First-principles data

formula  symmetry  case  theory  result  lab value
Pd3Zn4  R-3  -  DFT (r2SCAN)  density 9.84 g/cm³; energy above competing phases 28 meV/atom; cohesive energy 3.10 eV/atom; states at Fermi level 0.27 per eV per atom  -
trigonal Mg5CaSb4  P-3m1  -  r2SCAN+rVV10  density 3.99 g/cm³; energy above competing phases 5 meV/atom; cohesive energy 2.93 eV/atom  -
trigonal Ta9Ti7Ba6O42  P3  -  DFT (r2SCAN)  density 6.80 g/cm³; energy above competing phases 7 meV/atom; cohesive energy 7.00 eV/atom; states at Fermi level 0.08 per eV per atom  -
trigonal Ga3Mn2  P-3m1  -  DFT (r2SCAN)  density 6.63 g/cm³; energy above competing phases 53 meV/atom; cohesive energy 3.15 eV/atom; states at Fermi level 0.34 per eV per atom  -
monoclinic MoNbSr2O6  C2/m  -  r2SCAN+rVV10  density 5.94 g/cm³; energy above competing phases 1 meV/atom; cohesive energy 6.35 eV/atom  -
orthorhombic Rh2NiYSi2  Imma  -  DFT (r2SCAN)  density 7.57 g/cm³; energy above competing phases 11 meV/atom; cohesive energy 5.84 eV/atom; states at Fermi level 0.33 per eV per atom  -
hexagonal Pd2AsSe  P-6m2  -  r2SCAN+rVV10  density 8.58 g/cm³; energy above competing phases 72 meV/atom; cohesive energy 3.98 eV/atom; states at Fermi level 0.60 per eV per atom  -
tetragonal BeHgS2  I-42d  -  DFT (r2SCAN)  density 5.92 g/cm³; energy above competing phases 45 meV/atom; cohesive energy 3.23 eV/atom  -
orthorhombic Nd2LiS3  Immm  -  DFT (r2SCAN)  density 4.75 g/cm³; energy above competing phases 22 meV/atom; states at Fermi level 0.28 per eV per atom  -
Nb  -  -  DFT (r2SCAN)  density 8.58 g/cm³; energy above competing phases -1 meV/atom; states at Fermi level 1.42 per eV per atom  density 8.58 g/cm³ (bcc)
anti-K2NiF4-type Ca4As2O  -  no spin  DFT (r2SCAN)  density 3.42 g/cm³; cohesive energy 4.37 eV/atom  -
monoclinic Ga2SrAs2  P2/m  -  r2SCAN+rVV10  density 5.20 g/cm³; energy above competing phases -23 meV/atom; cohesive energy 3.62 eV/atom  density 5.175 g/cm³ (monoclinic, 200 K, X-ray density)
K6PbSe4  P63mc  -  DFT (r2SCAN)  density 3.16 g/cm³; energy above competing phases 0 meV/atom; cohesive energy 2.84 eV/atom  -
Hf2Ni3P3  Pnma  -  DFT (r2SCAN)  density 9.53 g/cm³; energy above competing phases -42 meV/atom; cohesive energy 5.67 eV/atom; states at Fermi level 0.43 per eV per atom  -
tetragonal ZnCdMg2O4  I-42m  -  DFT (r2SCAN)  density 4.71 g/cm³; energy above competing phases 99 meV/atom; cohesive energy 4.28 eV/atom  -
orthorhombic MoOF3  Cmcm  -  DFT (r2SCAN)  density 4.39 g/cm³; energy above competing phases -22 meV/atom; cohesive energy 4.81 eV/atom  -